First-principles data

Formula & Space group & System & Theory & Result \\
\hline
intermetallic Co$_2$NiCu & Pmm2 & -3.6% biaxial strain parallel to (001) & EAM (force field) & energy relative to the unstrained cell 26.74 meV/atom; mean in-plane stress, positive in tension -10.86 GPa \\
PdSeS & P2$_1$/c & uniaxial ε_[001] = +1%, ε$_⊥$ = 0 & rVV10 & energy relative to the unstrained cell 0.216 meV/atom; uniaxial stress, positive in tension 0.288 GPa \\